orthorhombic MoAl2B2 (Imm2) was studied in PET-OMat-S (machine-learned potential), where its lowest q = 0 optical phonon frequency ν_opt (minus sign if imaginary) equals 163.3 cm⁻¹.